* Cu2InGaO4 in P-3m1, trigonal, neutral missing Cu atom, 32-atom supercell, referenced to the pure elements: PBE E_form 0.97 eV
* 2H-zinc sulfide, neutral missing S atom, biaxially strained by -0.5% in the (0001) plane, supercell of 36 atoms, zinc-rich: RPBE (remark: doubtful: it includes the strain energy of another functional's geometry) E_form 1.66 eV
* TiSnS3Se in P3m1, trigonal, neutral missing Se atom, 24-atom supercell, referenced to the pure elements: PBE+D3(BJ) E_form 2.35 eV
* ReO3-type tungsten trioxide, neutral missing W atom, 32-site supercell, μ_W at the W-rich limit: r²SCAN (remark: doubtful: it includes the strain energy of another functional's geometry) E_form 19.21 eV
* RbBiF6 (rubidium hexafluorobismuthate) in R-3, rhombohedral, neutral missing F atom, biaxially strained by +2% in the (0001) plane, supercell of 24 atoms, pure-element chemical potentials: PBE E_form 2.08 eV
* IrRhPt6 in P-6m2, neutral O interstitial, 24-atom cell, from the pure elements: PBE (remark: doubtful: it includes the strain energy of another functional's geometry) E_form 2.04 eV
* SnSi5C6 in Cm, monoclinic, neutral native C interstitial, 24-atom supercell, referenced to the pure elements: r²SCAN (remark: doubtful: it includes the strain energy of another functional's geometry) E_form 5.54 eV
* vanadium aluminum carbide MAX phase in P63/mmc, hexagonal, neutral missing vanadium atom, 32-atom supercell, referenced to the pure elements: PBE (remark: doubtful: it includes the strain energy of another functional's geometry) E_form 3.67 eV
* NiCo2S4 (nickel cobalt sulfide) in I41/amd, tetragonal, neutral S-on-Ni antisite, 28-atom supercell, referenced to the pure elements: LDA (remark: doubtful: it includes the strain energy of another functional's geometry) E_form 2.64 eV
* B2 cesium iodide, neutral Cu interstitial, 32-site supercell, μ_Cs at the Cs-rich limit: PET-OMat-S+D3(BJ) (machine-learned potential) E_form 2.80 eV
* Ga5AlPAs5 in Pm, neutral Al-on-Ga antisite (site 2 of 5), 24-atom cell, from the pure elements: PBE E_form -0.31 eV
* Ga6P2AsSb3 in Pm, neutral Ga-on-P antisite (site 1 of 2), 24-atom cell, from the pure elements: PBEsol (remark: doubtful) E_form 1.29 eV
* PdPTe in Cm, neutral H interstitial, 24-atom cell, from the pure elements: SevenNet-0 (machine-learned potential) E_form 0.32 eV
* CaCdO2 in P4/mmm, tetragonal, neutral Cd-on-Ca antisite, 32-atom supercell, referenced to the pure elements: PBEsol E_form 3.99 eV
* Y2ScAlO6 in R-3, neutral Y vacancy, 40-atom cell, from the pure elements: vdW-DF-cx (remark: doubtful: it includes the strain energy of another functional's geometry) E_form 12.86 eV
* TiMoS2Se2 in P-6m2, hexagonal, neutral Se-on-S antisite, 24-atom supercell, referenced to the pure elements: PBE+D3(BJ) E_form 0.45 eV
* Ti2NbN3 in P-1, triclinic, neutral missing Ti atom (site 1 of 2), 24-atom supercell, referenced to the pure elements: MACE-MPA-0 (machine-learned potential) E_form 3.18 eV
* Na2Cd3S4 in P-43m, neutral Na interstitial, 36-atom cell, from the pure elements: PET-MAD-S 1.6 (machine-learned potential) E_form -1.12 eV
* GeSi11 in P3m1, trigonal, neutral missing Si atom (site 1 of 11), 48-site supercell, μ_Si at the Si-rich limit: PBEsol (remark: doubtful: it includes the strain energy of another functional's geometry) E_form 2.89 eV
* W3Mo5N8 in Cm, monoclinic, neutral W-on-Mo antisite (site 3 of 3), 32-atom supercell, referenced to the pure elements: PET-OMat-S (machine-learned potential) E_form 0.43 eV
* AgGaO2 (silver gallium oxide) in P3m1, trigonal, neutral Ga-on-Ag antisite, 36-atom supercell, referenced to the pure elements: SevenNet-l3i5 (machine-learned potential) E_form -2.95 eV
* Zr8C3N5 in P1, neutral N vacancy (site 5 of 5), 32-atom cell, from the pure elements: PET-OMat-S (machine-learned potential) E_form 3.20 eV
* K4ZnPAs in R3m, rhombohedral, neutral missing Zn atom, 28-atom supercell, referenced to the pure elements: SevenNet-l3i5 (machine-learned potential) E_form 1.23 eV
* Hf4CN3 in Cmmm, neutral N vacancy (site 1 of 2), 32-atom cell, from the pure elements: PET-MAD-S 1.6 (machine-learned potential) E_form 3.39 eV